First-principles data

compound & space group & theory & result \\
\hline
MgPdAuGa & Pmmm & r2SCAN & interband ε2 (3 eV) 6.7; interband ε2 (5 eV) 5.2 \\
Zr2NbPt & Ama2 & r2SCAN & interband ε2 (0.5 eV) 71; interband ε2 (0.75 eV) 53; interband ε2 (1 eV) 53; interband ε2 (1.25 eV) 55; interband ε2 (1.5 eV) 49; interband ε2 (2 eV) 29 \\
Hf6Sn2Si & P-62m & r2SCAN & interband ε2 (3 eV) 11; interband ε2 (5 eV) 8.1 \\
Ta2NbMo5 & I4/mmm & r2SCAN & interband ε2 (3 eV) 21; interband ε2 (5 eV) 19 \\
BaY2In3 & P4/mmm & r2SCAN & interband ε2 (0.5 eV) 25; interband ε2 (0.75 eV) 38; interband ε2 (1 eV) 35; interband ε2 (1.25 eV) 28; interband ε2 (1.5 eV) 25; interband ε2 (2 eV) 19 \\
LaCuZnSi2 & I-4m2 & r2SCAN & interband ε2 (0.5 eV) 32; interband ε2 (0.75 eV) 25; interband ε2 (1 eV) 29; interband ε2 (1.25 eV) 26; interband ε2 (1.5 eV) 22; interband ε2 (2 eV) 20 \\
SrCaZn4 & F-43m & r2SCAN & interband ε2 (3 eV) 4.8; interband ε2 (5 eV) 5.9 \\
YMg2Ga2 & I4/mmm & r2SCAN & interband ε2 (3 eV) 12; interband ε2 (5 eV) 6.9 \\
LaPd5 & P6/mmm & r2SCAN & interband ε2 (0.5 eV) 38; interband ε2 (0.75 eV) 26; interband ε2 (1 eV) 32; interband ε2 (1.25 eV) 34; interband ε2 (1.5 eV) 29; interband ε2 (2 eV) 22 \\
Zr3Cu4P2 & P-62m & r2SCAN & interband ε2 (0.5 eV) 31; interband ε2 (0.75 eV) 26; interband ε2 (1 eV) 22; interband ε2 (1.25 eV) 21; interband ε2 (1.5 eV) 20; interband ε2 (2 eV) 20 \\
LaPtAg & Pnma & r2SCAN & interband ε2 (0.5 eV) 73; interband ε2 (0.75 eV) 55; interband ε2 (1 eV) 31; interband ε2 (1.25 eV) 20; interband ε2 (1.5 eV) 16; interband ε2 (2 eV) 11 \\
Th2RuIr3Si4 & P-4m2 & r2SCAN & interband ε2 (3 eV) 15; interband ε2 (5 eV) 11 \\